Interstitial F next to interstitial O in diamond cubic Si in Fd-3m (charge +1, C1 but nearly Cs symmetry) was studied in r²SCAN, where its mean distance from O to 2 Si neighbours (for the defect's O, 64-site cell, one k-point) equals 1.640 Å, its bond length F-Si (the shortest at the defect, 64-site cell, one k-point) equals 1.720 Å and its net spin moment equals 0 μB.